## tetragonal HfGeSe in P4/nmm, (1 0 0) surface, 14.7 Å film
DFT-r2SCAN results
work function: 4.4 eV

## orthorhombic Al2GaCuRh2Hf3 in Amm2
DFT-r2SCAN results
formation energy: -0.8 eV/atom

## Mo2VO6 in P42/mnm, (001) surface, 16.6 Å film
DFT-r2SCAN results
remark: doubtful: the cell's symmetry or starting geometry may have kept it from a lower structure
surface energy: 1.5 J/m2

## tetragonal Ta2AuAl intermetallic in P4/mmm, (1 1 0) surface, 6.0 Å film
DFT-HSE06 results
work function: 4.0 eV

## tetragonal erbium copper silicide (ErCu2Si2) in I4/mmm, (1 0 0) surface, 3.9 Å film
DFT-PBEsol results
density of states within about 0.2 eV of the Fermi level: 1.833 states/eV per atom
spin polarisation near the Fermi level: -77.75 %
largest spin moment on one atom: 2.472 μB

## delafossite AlCuO2 in R-3m, iron dopant on a copper site (Fe_Cu), 14.3% Fe
DFT-r2SCAN results
lattice constant a: 2.844 Å
lattice constant c: 17.02 Å
change in volume per atom: 0.356 %

## tetragonal La2YNi intermetallic in P4mm
SOGGA results
density of states within about 0.2 eV of the Fermi level: 1.335 states/eV per atom
mean Fermi velocity: 2.954 10⁵ m/s

## monoclinic Na2GeS3 in P21/c, arsenic dopant on a sulfur site (As_S) (5-fold site), 1 in 12
DFT-PBEsol results
substitution energy: 2.5 eV